PBEsol run on polar orthorhombic (Pca21) Hf0.5Zr0.5O2, (111) thin film, in-plane biaxial strain -3%, one Hf16Zr16O64 quasirandom supercell, homogeneous ferroelectric switching with the path passing through the tetragonal polymorph (remark: the same calculation in r2SCAN+rVV10 missed its lab check; the tetragonal structure is distorted; real films switch at far lower fields) finished: intrinsic coercive field for forward switching, from the steepest slope of the energy path = 13.1 MV/cm, intrinsic coercive field from the maximum slope of the switching path, backward = 11.1 MV/cm
LDA run on wurtzite AlN with Gd on 25% of the cation sites, stress-free, one quasi-random Al36Gd12N48 cell, uniform polarization reversal through the layered hexagonal structure (remark: the same calculation in r2SCAN+rVV10 missed its lab check; real films switch at far lower fields) finished: intrinsic coercive field for forward switching, from the steepest slope of the energy path = 26.6 MV/cm, intrinsic coercive field from the maximum slope of the switching path, backward = 24.2 MV/cm
r²SCAN+rVV10 run on polar orthorhombic (Pca21) ZrO2 with Dy on 6.25% of the cation sites and compensating vacancies on 1.56% of the O sites, stress-free, one quasi-random Zr30Dy2O63 cell, uniform polarization reversal through the tetragonal structure (remark: this method missed its lab check; real films switch at far lower fields) finished: intrinsic coercive field for forward switching, from the steepest slope of the energy path = 7.5 MV/cm, intrinsic coercive field from the maximum slope of the switching path, backward = 5.4 MV/cm
PBEsol run on polar orthorhombic (Pca21) ZrO2 with In on 6.25% of the cation sites and compensating vacancies on 1.56% of the O sites, stress-free, one quasi-random Zr30In2O63 cell, uniform polarization reversal with oxygen crossing the cation planes, through Pbcm (remark: the same calculation in r2SCAN+rVV10 missed its lab check; real films switch at far lower fields) finished: intrinsic coercive field for forward switching, from the steepest slope of the energy path = 16.9 MV/cm, intrinsic coercive field from the maximum slope of the switching path, backward = 15.0 MV/cm